Computed values

We ran DFT-r2SCAN on AsAu2Cs3KP (space group Pm, #6) (biaxially strained by +2% in the (001) plane) and found that its longest distance from Au to its first shell of neighbours is 2.511 Å and its strain normal to the (001) plane is -2.339 %. We ran DFT-r2SCAN on AuInNiPd (space group Pmmm, #47) and found that its longest distance from Au to its first shell of neighbours is 2.867 Å.